DFT results

With GGA-PBE, we obtain for a neutral Ti-site vacancy (site 1 of 3) in orthorhombic NbTi₃O₈ (No. 25) (24-atom simulation cell, with respect to the elemental phases) an E_form of 8.67 eV.

With DFT-LDA, we obtain for Cs2Ag2I3Cl3 (Fmm2) (remark: doubtful: it includes the strain energy of another functional's geometry) a ΔH_f of -1.11 eV per atom.

Calculations on a neutral N vacancy (next to 1 Si) in ZnSiN2 (R3m) (28-atom cell) with GGA-PBEsol yield a largest on-site spin moment of 0.139 μ_B.

With GGA-PBEsol, we obtain for P substituting for Se in Bi2O2Se (I4/mmm) (1 in 5) a largest on-site spin moment of 0.415 μ_B.

With GGA-PBEsol, we obtain for a neutral interstitial F atom in tetragonal ordered Cd₀.₅Hg₀.₅Se (No. 115) (supercell size: 32 atoms) a largest host-atom relaxation distance of 0.286 Å.

With SevenNet-l3i5+D3(BJ) (machine-learned potential), we obtain for orthorhombic Y₂BiSbO₇ (No. 74) a mean atomic volume of 13.9 Å³/atom.

Calculations on an Al substitutional on C in tetragonal Ge₃C (No. 115) (on 1 of 8 sublattice sites) with PET-OMat-S (machine-learned potential) yield a substitution energy of -0.63 eV.

Calculations on a two-dimensional (2D) nanosheet of ordered CrI₁.₅Br₁.₅ with MS2 (remark: doubtful) yield an electron affinity χ of 4.48 eV.

With GGA-PBEsol, we obtain for the (100) surface of SiHfO4 (P4/nbm) (10.1 Å film) an electron affinity χ of 3.60 eV.

With r²SCAN, we obtain for cubic Se (No. 221) a cell length a of 2.815 Å. Experimentally, it has a = 2.97 Å (α'-Se cubic).

With GGA-PBE, we obtain for a neutral Ni-site vacancy in hexagonal CeNiAs (No. 194) (supercell size: 24 atoms) (remark: doubtful) a DOS within ~0.4 eV of E_F of 1.713 states/eV per atom and a spin polarisation in the vicinity of the Fermi level of 60.74 %.

Calculations on a two-dimensional (2D) nanosheet of bulk Janus 3R-MoSSe (thickness of 4 layers) with PBE+D3(BJ) (remark: doubtful) yield a valence band maximum below the vacuum level of 5.74 eV.

Calculations on a (112̄0)-oriented surface of hexagonal LiGaGe (No. 186) (thickness t = 4.2 Å) with GGA-PBEsol yield a surface energy σ of 0.76 J m⁻².

With PBE+D3(BJ), we obtain for a two-dimensional (2D) nanosheet of trigonal ordered InSe₀.₅S₀.₅ (No. 156) (thickness of 2 layers) a cleavage energy E_cl of 0.30 J m⁻².

Calculations on a (112̄0)-oriented surface of hexagonal VSe (No. 194) (thickness t = 7.3 Å) with GGA-PBEsol (remark: not the ground state) yield a mean NN distance of 2.470 Å, a z_max − z_min of the slab's atomic positions of 5.976 Å and a shortest interatomic distance of 2.416 Å.

Calculations on a Lu substitutional on La in hexagonal LaIr₃Ge₂ (No. 191) (on 1 of 6 sublattice sites) with GGA-PBE yield a DOS within ~0.4 eV of E_F of 0.335 states/eV per atom.